We ran MACE-MPA-0 (machine-learned potential) on In5Ga2N7 (No. 160) and found that its Hill shear modulus is 52.91 GPa, its VRH Young's modulus is 138.5 GPa, its C11 is 203.2 GPa, its C12 is 81.06 GPa, its C13 is 70.72 GPa and its C33 is 233.8 GPa.
We ran PET-OMAD-S (machine-learned potential) on Au2PdSn4 (No. 166) and found that its Hill shear modulus is 17.84 GPa, its VRH Young's modulus is 49.97 GPa, its C11 is 105.6 GPa, its C12 is 74.19 GPa, its C13 is 65.67 GPa and its C33 is 130.1 GPa.
We ran EAM (force field) on Cu4Al3 (C2/m) and found that its Hill shear modulus is 54.41 GPa, its VRH Young's modulus is 145.4 GPa, its isotropic Poisson ratio (VRH) is 0.336, its longitudinal sound velocity vl (polycrystalline) is 5.959 km s⁻¹, its S-wave velocity of the polycrystalline material is 2.962 km s⁻¹ and its Debye temperature derived from elastic moduli is 422.8 K.
We ran PET-OMat-S (machine-learned potential) on Hg2Zn4SeTe5 (No. 156) and found that its Hill shear modulus is 17.56 GPa, its VRH Young's modulus is 45.84 GPa, its C11 is 64.34 GPa, its C12 is 25.70 GPa, its C13 is 24.34 GPa and its C33 is 77.04 GPa.